Computed values

compound & space group & system & theory & remark & result \\
\hline
LaScO$_{3}$ (lanthanum scandium oxide) & No. 12 & at p = 9 GPa & DFT (PBE) & - & d$_{max}$ from O to its first coordination shell 2.566 angstrom; volumetric strain -6.785 % \\
SnSiO$_{4}$ & No. 31 & (001) in-plane biaxial strain of -0.5% & DFT (PBE) & - & d$_{max}$ from O to its first coordination shell 2.108 angstrom; strain perpendicular to the (001) plane 0.530 % \\
sinoite (disilicon dinitride oxide) & - & ε_[001] = +2%, uniaxial & DFT (PBEsol) & - & d$_{max}$ from O to its first coordination shell 1.632 angstrom; average strain perpendicular to the loading direction -0.229 % \\
monoclinic hafnium dioxide & - & (001) in-plane biaxial strain of +2% & DFT (PBE) & doubtful & d$_{max}$ from O to its first coordination shell 2.303 angstrom \\
MgZnO$_{2}$ & No. 6 & (001) in-plane biaxial strain of -1% & DFT (PBE) & - & d$_{max}$ from O to its first coordination shell 2.173 angstrom; strain perpendicular to the (001) plane 0.573 % \\
Sr$_{2}$BiTaO$_{6}$ & No. 25 & at p = 6 GPa & DFT (PBEsol) & - & d$_{max}$ from O to its first coordination shell 2.353 angstrom; volumetric strain -7.901 % \\
Na$_{2}$Si$_{2}$O$_{5}$ (disodium disilicate) & No. 37 & - & DFT (r2SCAN) & - & d$_{max}$ from O to its first coordination shell 1.647 angstrom \\
TaVO$_{5}$ & No. 63 & at p = 2 GPa & DFT (r2SCAN) & - & d$_{max}$ from O to its first coordination shell 1.955 angstrom; volumetric strain -2.821 % \\
InGaO3 & C2/m & at 8 GPa & DFT (r2SCAN) & - & d$_{max}$ from O to its first coordination shell 2.341 angstrom; volumetric strain -4.587 % \\
In$_{3}$Cu$_{5}$O$_{4}$ & No. 8 & (010) in-plane biaxial strain of -2% & DFT (PBEsol) & - & d$_{max}$ from O to its first coordination shell 1.869 angstrom; strain perpendicular to the (010) plane 2.946 % \\
orthorhombic chromium orthovanadate & - & ε_[001] = -1%, uniaxial & DFT (PBE) & - & d$_{max}$ from O to its first coordination shell 2.006 angstrom; average strain perpendicular to the loading direction 0.198 % \\
TiWO$_{5}$ & No. 38 & ε_[001] = +3%, uniaxial & DFT (PBE) & - & d$_{max}$ from O to its first coordination shell 2.095 angstrom; average strain perpendicular to the loading direction -0.681 % \\